Calculated properties

Crystal  Space group  System  Functional  Remark  Result
Hf6IrSb2  P31m, no. 157  -  r²SCAN  -  density of electronic states g(E) within roughly 0.4 eV on either side of the Fermi level 0.565 states/eV per atom
CdI2-type silicon disulfide  -  2D slab, thickness 1 layer  r²SCAN+rVV10  -  cleaving energy 0.28 J/m2
Sr3Cu2Ga7 (100)  C2/m, no. 12  9.1 Å slab  HSE06  -  density of electronic states g(E) within roughly 0.2 eV on either side of the Fermi level 0.371 states/eV per atom
SrGe2O5  C2/c, no. 15  rubidium-for-strontium substitution, sublattice concentration 1/4  PBEsol  -  total spin moment ms of the cell 1 Bohr magnetons; maximum local spin moment 0.268 Bohr magnetons
Cs2Cd2SPo2 (010)  C2/m, no. 12  9.4 Å slab  r²SCAN  -  ionization energy 4.76 eV
Au5Ga2SnPb  Cm, no. 8  -  optPBE-vdW  -  cell volume per atom 22.0 Å³ per atom
SrMgHfPt2  I-4m2, no. 119  palladium-for-platinum substitution, sublattice concentration 1/10  r²SCAN  -  density of electronic states g(E) within roughly 0.4 eV on either side of the Fermi level 0.627 states/eV per atom
Cd5ZnS2Se4  Cm, no. 8  neutral selenium on the sulfur site (site 2 of 2), periodic cell with 36 atoms  r²SCANh  -  computed widest band gap in the vicinity of the Fermi level 1.863 eV; computed HOMO-LUMO energy gap ΔEHL 1.863 eV
Lu2NbVO8  C2, no. 5  -  PBEsol  -  alloy formation enthalpy from the C2/c parent compounds LuNbO4 and LuVO4 8.114 meV/atom
Sr2PdAg  P21/m, no. 11  -  TASK  -  density of electronic states g(E) within roughly 0.2 eV on either side of the Fermi level 0.403 states/eV per atom
LaO3  Cmcm  (001) surface, 8.3 Å film  HSE06  -  computed minimum direct energy gap 2.336 eV
Pd2ZrSi2  I4/mmm, no. 139  -  HISS  -  cell volume per atom 15.6 Å³ per atom
CsRbAuP (010)  Ama2, no. 40  7.6 Å slab  LDA  -  WF 0.06 eV
Ti2Cl3I3  Amm2  -  BEEF-vdW  -  density of electronic states g(E) within roughly 0.4 eV on either side of the Fermi level 0.910 states/eV per atom; spin polarisation near the Fermi level 10.82 %; maximum local spin moment 0.077 Bohr magnetons
Sc2TaNbGe2  -  (001) film, about 15 Å thick, with Ti for the outermost Sc  HSE06  doubtful: the result may owe much to the strain of another method's geometry  WF 3.78 eV
NaLiSiH6  P312, no. 149  neutral hydrogen vacancy, periodic cell with 72 atoms  HISS  -  computed widest band gap in the vicinity of the Fermi level 2.563 eV; computed HOMO-LUMO energy gap ΔEHL 1.208 eV; total spin moment ms of the cell 1 Bohr magnetons; maximum local spin moment 0.050 Bohr magnetons
Ca2CoNiN2  Pmmm, no. 47  neutral nitrogen vacancy (next to 2 Co), periodic cell with 24 atoms  PBEsol  doubtful: the cells may be in different spin or electronic states, so their differences needn't come from the stated change  density of electronic states g(E) within roughly 0.4 eV on either side of the Fermi level 0.640 states/eV per atom
HgZn3Te4  R3m, no. 160  -  HSE06  -  computed widest band gap in the vicinity of the Fermi level 1.235 eV; computed HOMO-LUMO energy gap ΔEHL 1.235 eV
La5YP2S4  P1, no. 1  -  r²SCAN  -  enthalpy of formation -2.27 eV/atom
Mg4Sc5Ni  P4/mmm, no. 123  cadmium-for-magnesium substitution (site 1 of 2), with 25% cadmium  WC  doubtful: a missing or small moment may come from starting with too little spin, or none  total spin moment ms of the cell 0.001 Bohr magnetons; maximum local spin moment 0.000 Bohr magnetons
Cs3CdBr5  I4/mcm, no. 140  gallium-for-cadmium substitution, sublattice concentration 1/4  r²SCAN  -  total spin moment ms of the cell 1 Bohr magnetons; maximum local spin moment 0.322 Bohr magnetons
Ta2VRu5 (100)  Pbam, no. 55  10.7 Å slab  r²SCAN  -  γ_surf 3.12 J/m2
Ni3Cu2 (10-11)  R-3m, no. 166  6.4 Å slab  PBEsol  -  net magnetic moment μ 0.36 Bohr magnetons per atom
tetragonal zircon BiVO4  I41/amd  Br substituting for O, 1 in 24  HSE06  -  computed widest band gap in the vicinity of the Fermi level 2.527 eV; computed HOMO-LUMO energy gap ΔEHL 2.527 eV; total spin moment ms of the cell 1 Bohr magnetons; maximum local spin moment 0.725 Bohr magnetons
CsRu2As2  I4/mmm, no. 139  -  WC  -  computed bandgap 0.00 eV
CsSr2SbO5  Immm  -  HSE06  -  computed bandgap 4.21 eV
rhombohedral antimony telluride  R-3m, no. 166  lutetium-for-antimony substitution, sublattice concentration 1/14  r²SCAN+D3(BJ)  -  energy of substitution -3.41 eV
Mg4Se2I3Br  Cm, no. 8  -  r²SCAN+D3(BJ)  doubtful  me* 0.40 m_0
Y6GaAs2 (10-10)  P-62m, no. 189  6.8 Å slab  HSE06  -  computed bandgap 0.00 eV
Ge2SSe  Pmc21, no. 26  2D slab, thickness 1 layer  LDA  doubtful  electron affinity 3.58 eV
ZnP2 (zinc diphosphide)  Pna21, no. 33  tin-for-phosphorus substitution (site 1 of 2), sublattice concentration 1/16  r²SCAN+rVV10  doubtful  total spin moment ms of the cell 0.111 Bohr magnetons; maximum local spin moment 0.018 Bohr magnetons
Cu5ZnO8  I-4m2, no. 119  cadmium-for-copper substitution (4-fold site), sublattice concentration 1/10  PBEsol  -  cell parameter a 5.879 Å; cell length c 8.365 Å; ⟨dNN⟩ (dopant site, 4-fold coordination) 2.116 Å; lattice volume change on a per-atom basis 3.502 %